Crystal & Symmetry & Case & Method & Remark & Result \\
\hline
orthorhombic Al₄HoNi & Cmcm & - & r2SCAN & - & ΔE$_{f}$ -0.59 eV/atom \\
V$_{5}$Ba$_{5}$O$_{14}$ & P$\bar{3}$m1 & - & r2SCAN & - & ΔE$_{f}$ -2.98 eV/atom \\
NiTc$_{3}$ & P6$_{3}$/mmc & - & r2SCAN & - & elastic shear modulus 162 GPa; elastic modulus 414 GPa \\
MgGeAs2 & I-42d & - & r2SCAN & - & volume per atom 24.7 Å^3/atom \\
NiYSr & Cmcm & - & r2SCAN & - & ΔE$_{f}$ -0.17 eV/atom \\
Nb$_{15}$SiB$_{16}$(010) slab & Cmm2 & - & r2SCAN & - & surface energy γ 3.00 J/m2 \\
β-barium hexafluorozirconate & - & - & r2SCAN & - & elastic shear modulus 27 GPa; elastic modulus 71 GPa \\
SnLaO & P$\bar{3}$m1 & - & HSE06 & - & ΔE$_{f}$ -2.03 eV/atom \\
TcAl$_{6}$Lu$_{17}$O$_{36}$(101) slab & P1 & - & r2SCAN & may be polar & surface energy γ 1.71 J/m2 \\
Cu2GeTe2Se & Cc & (001) surface & r2SCAN & - & surface energy γ 0.28 J/m2 \\
Au$_{2}$AsP$_{2}$(111) slab & C2/m & - & RPBE & on (111), next to P & RPBE dissociative adsorption energy of NH$_{3}$ (adjacent fragments) -0.84 eV \\
Rh$_{2}$CoTi & P4/mmm & ISPIN = 1 & r2SCAN & - & volume per atom 13.3 Å^3/atom \\